First-principles data

## Ca2AuGa4Al3 (space group P-4m2, no. 115)
DFT (r2SCAN) results
quadrupole coupling size (Au): 117 MHz
highest NQR line (Au): 58.5 MHz

## HfIr2Cu (space group P4/mmm, no. 123)
DFT (r2SCAN) results
quadrupole coupling size (Ir): 242 MHz
highest NQR line (Ir): 131 MHz

## MoIrGa (space group I4mm, no. 107)
DFT (r2SCAN) results
quadrupole coupling size (Ir): 104 MHz
highest NQR line (Ir): 51.8 MHz

## Rb2Hg2SnI4 (space group I4/mmm, no. 139)
r2SCAN+rVV10 results
quadrupole coupling size (Hg): 156 MHz
highest NQR line (Hg): 78.2 MHz

## CaLaRhAu (space group Amm2)
DFT (r2SCAN) results
quadrupole coupling size (La): 10.6 MHz
field gradient Vzz (Au): 15.6 ×10²¹ V/m²
field gradient's asymmetry (Au): 0.46

## Cs2Hg2GeI4 (space group I4/mmm, no. 139)
r2SCAN+rVV10 results
quadrupole coupling size (Hg): 87.4 MHz
highest NQR line (Hg): 43.7 MHz

## Ni2AuSe4 (space group P-1, no. 2)
DFT (r2SCAN) results
quadrupole coupling size (Au): 370 MHz
highest NQR line (Au): 188 MHz

## BaAu (space group Cmcm)
DFT (r2SCAN) results
quadrupole coupling size (Au): 125 MHz
highest NQR line (Au): 66.4 MHz